DFT results

Ga7As4Sb3 (R3), Se replacing As (site 2 of 2), 1 in 8
functional: r2SCAN+rVV10
remark: doubtful
substitution energy: 0.26 eV